Calculated properties

amorphous SiO2 surface with Si-CH3 species at an areal density of 4.1 nm⁻², C atom (in C2H6In; bonded to 3 H and In; one of 2 alike) of reacted InMe3 (split into C2H6In (on O) and CH3 (on Si)), coverage = 0.69/nm2 by r2SCAN ΔSCF on r2SCAN+rVV10 geometries (remark: not checked against measurements; one small patch, and a learned potential made the glass; other products may be lower) => ΔE_B(C 1s) relative to gas-phase TMIn (C bound to 3 H and In) -0.13 eV, initial-state part of the C 1s shift (relative to C bonded to 3 H and In in gaseous InMe3) 0.77 eV, final-state (screening) part of the C 1s shift (relative to C bonded to 3 H and In in gaseous InMe3) -0.90 eV
Ru(0001) with a quarter monolayer of atomic oxygen adsorbed at hcp hollows in a (2×2) arrangement, C atom (bonded to O and Ru, and to 3 Ru of the surface; one of 3 alike) of intact adsorbed tricarbonyl(1,3-cyclohexadiene)ruthenium, coverage = 0.99/nm2 by PBEsol ΔSCF on r2SCAN+rVV10 geometries (remark: not checked against measurements) => core-level C 1s binding-energy shift (relative to C bonded to O and Ru in gaseous Ru(chd)(CO)3, after adding the adsorbate-free surface's work function) -2.05 eV